First-principles data

a regular Si-O bond near the interface of SiO2 on Si0.75Ge0.25(001) strained to Si, 0.8 Å into the amorphous SiO2 from interface 1, total charge 0, reaction: Si-O + HF → Si-F + H-O by r2SCAN+rVV10 + transition-state theory with a kT/h prefactor (remark: one path at one site in one model; not checked against measurements) => log10 of the ZPE-corrected forward rate constant in s⁻¹ at 125 °C -8.1, log10 of the ZPE-corrected forward rate constant in s⁻¹ at 400 °C 0.7, log10 of the backward rate constant in s⁻¹, including ZPE correction, at 125 °C 8.9, log10 of the backward rate constant in s⁻¹, including ZPE correction, at 400 °C 10.8
regular Si-O bond adjacent to the HfSiO₄/Si(001) interface, 0.1 Å into the Si from interface 1, the upper (001) face of Si against HfSiO4, total charge 0, reaction: Si-O + HF → Si-F + H-O by RPBE + transition-state theory with a kT/h prefactor (remark: one path at one site in one model; no saddle lies above both ends; not checked against measurements) => log10 of the ZPE-corrected forward rate constant in s⁻¹ at 125 °C -8.7, log10 of the ZPE-corrected forward rate constant in s⁻¹ at 400 °C 0.3
N dangling bond (backed by three Ga) near the interface of HfO₂ on GaN(0001), 1.2 Å into the GaN from interface 2, the N face, (000-1), of GaN against HfO2, total charge +1, reaction: among the atoms of N-H + H on an anion, a step that breaks N-H and O-H and forms N-H and O-H by HSE06 + transition-state theory with a kT/h prefactor (remark: one path at one site in one model; a more direct path may be much lower; not checked against measurements) => log10 of the ZPE-corrected forward rate constant in s⁻¹ at 125 °C -3.1, log10 of the ZPE-corrected forward rate constant in s⁻¹ at 400 °C 3.7, log10 of the backward rate constant in s⁻¹, including ZPE correction, at 125 °C -3.1, log10 of the backward rate constant in s⁻¹, including ZPE correction, at 400 °C 3.7
unsaturated bond on a Ga atom bonded to three N atoms, close to the interface of SiO₂ on the polar faces of Al₀.₂₅Ga₀.₇₅N, 0.6 Å into the Al0.25Ga0.75N from interface 1, the metal face, (0001), of Al0.25Ga0.75N against SiO2, total charge 0, reaction: among the atoms of Ga• + NH3, a step that breaks N-H and forms Ga-H by HISS + transition-state theory with a kT/h prefactor (remark: one path at one site in one model; a more direct path may be much lower; not checked against measurements) => log10 of the ZPE-corrected forward rate constant in s⁻¹ at 125 °C -3.3, log10 of the ZPE-corrected forward rate constant in s⁻¹ at 400 °C 3.6
regular Al-O bond near the interface of Al₂O₃-covered In₀.₅Ga₀.₅As(001) (As-terminated), 1.7 Å into the amorphous Al2O3 from interface 1, the upper As-terminated (001) face of In0.5Ga0.5As against Al2O3, total charge 0, reaction: Al-O + H2 → Al-H + H-O by r2SCAN+rVV10 + transition-state theory with a kT/h prefactor (remark: one path at one site in one model; may include a change elsewhere in the stack; not checked against measurements) => log10 of the ZPE-corrected forward rate constant in s⁻¹ at 125 °C 1.0, log10 of the ZPE-corrected forward rate constant in s⁻¹ at 400 °C 6.1, log10 of the backward rate constant in s⁻¹, including ZPE correction, at 125 °C -4.6, log10 of the backward rate constant in s⁻¹, including ZPE correction, at 400 °C 2.8
a Si dangling bond (backed by three Si) near the interface of HfO2 on Si(001), 0.6 Å into the Si from interface 1, the upper (001) face of Si against HfO2, total charge 0, reaction: Si-F + H2O → Si-OH + HF by r2SCAN+rVV10 + transition-state theory with a kT/h prefactor (remark: one path at one site in one model; the bonds that change differ from those named; an end point may not be fully relaxed; not checked against measurements) => log10 of the ZPE-corrected forward rate constant in s⁻¹ at 125 °C 1.3, log10 of the ZPE-corrected forward rate constant in s⁻¹ at 400 °C 6.3
oxygen vacancy (V_O) in the vicinity of the GeO₂/Ge(001) interface, 0.6 Å into the amorphous GeO2 from interface 1, total charge 0, reaction: among the atoms of Ge-Ge + HCl, a step that breaks Ge-Ge and O-H and forms Ge-Cl, Ge-O, Ge-H and Ge-O by r2SCAN + transition-state theory with a kT/h prefactor (remark: one path at one site in one model; a more direct path may be much lower; may include a change elsewhere in the stack; not checked against measurements) => log10 of the ZPE-corrected forward rate constant in s⁻¹ at 125 °C 9.6, log10 of the ZPE-corrected forward rate constant in s⁻¹ at 400 °C 11.2, log10 of the backward rate constant in s⁻¹, including ZPE correction, at 125 °C -12.7, log10 of the backward rate constant in s⁻¹, including ZPE correction, at 400 °C -2.0
•Si≡O3 defect near the SiO₂/Si(001) interface, 3.1 Å into the amorphous SiO2 from interface 1, total charge 0, reaction: Si• + HF → Si-F + H by RPBE + transition-state theory with a kT/h prefactor (remark: one path at one site in one model; not checked against measurements) => log10 of the ZPE-corrected forward rate constant in s⁻¹ at 125 °C 4.9, log10 of the ZPE-corrected forward rate constant in s⁻¹ at 400 °C 8.4
V_O near the interface of m-HfO₂ (001) over amorphous SiO₂, 6.0 Å into the amorphous SiO2 from interface 1, total charge 0, reaction: Si-Si + HCl → Si-Cl + H-Si by HSE06 + transition-state theory with a kT/h prefactor (remark: one path at one site in one model; the reactants have a lower arrangement; not checked against measurements) => log10 of the ZPE-corrected forward rate constant in s⁻¹ at 125 °C -3.2, log10 of the ZPE-corrected forward rate constant in s⁻¹ at 400 °C 3.6
a Si dangling bond (backed by two C and one O) near the interface of SiO2 on 3C-SiC(001), 0.7 Å into the 3C-SiC from interface 1, total charge 0, reaction: Si• + H2 → Si-H + H by r2SCAN + transition-state theory with a kT/h prefactor (remark: one path at one site in one model; the same calculation in HSE06 missed its lab check) => log10 of the ZPE-corrected forward rate constant in s⁻¹ at 125 °C 5.6, log10 of the ZPE-corrected forward rate constant in s⁻¹ at 400 °C 8.8
a regular O atom near the interface of Si4O5N2 on Si(001), 0.6 Å into the Si from interface 2, total charge +1, reaction: H in a bond of the channel → H on the interface's O by HISS + transition-state theory with a kT/h prefactor (remark: one path at one site in one model; an end point may not be fully relaxed; more than one step, with one saddle converged; the reactants have a lower arrangement; not checked against measurements) => log10 of the ZPE-corrected forward rate constant in s⁻¹ at 125 °C -9.0, log10 of the ZPE-corrected forward rate constant in s⁻¹ at 400 °C 0.2
non-defective Si-O bond near the SiO₂-on-Si₀.₅Ge₀.₅(001) interface (Si₀.₅Ge₀.₅ strained to Si), 0.6 Å into the Si0.5Ge0.5 from interface 1, total charge 0, reaction: Si-O + H2O → Si-OH + H-O by HISS + transition-state theory with a kT/h prefactor (remark: one path at one site in one model; not checked against measurements) => log10 of the ZPE-corrected forward rate constant in s⁻¹ at 125 °C -7.0, log10 of the ZPE-corrected forward rate constant in s⁻¹ at 400 °C 1.3, log10 of the backward rate constant in s⁻¹, including ZPE correction, at 125 °C 6.3, log10 of the backward rate constant in s⁻¹, including ZPE correction, at 400 °C 9.2
an Al dangling bond (backed by three N) near the interface of Si3N4 on the polar faces of Al0.25Ga0.75N, 0.7 Å into the Al0.25Ga0.75N from interface 1, the metal face, (0001), of Al0.25Ga0.75N against Si3N4, total charge 0, reaction: Al-H → bare Al + H on a nearby anion by RPBE + transition-state theory with a kT/h prefactor (remark: one path at one site in one model; not checked against measurements) => log10 of the ZPE-corrected forward rate constant in s⁻¹ at 125 °C -11.2, log10 of the ZPE-corrected forward rate constant in s⁻¹ at 400 °C -1.1
regular gallium–oxygen bond near the interface of Al₂SiO₅ on GaN(0001), 0.1 Å into the amorphous Al2SiO5 from interface 1, the Ga face, (0001), of GaN against Al2SiO5, total charge 0, reaction: Ga-O + H2 → Ga-H + H-O by r2SCAN + transition-state theory with a kT/h prefactor (remark: one path at one site in one model; not checked against measurements) => log10 of the ZPE-corrected forward rate constant in s⁻¹ at 125 °C -2.6, log10 of the ZPE-corrected forward rate constant in s⁻¹ at 400 °C 3.9